First-principles data

TaInSeS (Pmc21), 2 + 2 superlattice / DFT (PBEsol) / theoretical bandgap 0.00 eV
WSSe, two-dimensional structure, two layers, turned 180°, S over Se / HSE06@PBE / theoretical bandgap 1.57 eV
GeSSe, two-dimensional structure, two layers, turned 180°, Se over S / HSE03 (remark: doubtful: the step to a band edge, which was taken from another method's bands, may not hold here) / theoretical bandgap 0.21 eV
HfZrS2Se2 (P3m1), 2 + 2 superlattice / HSE06@PBE / theoretical bandgap 1.28 eV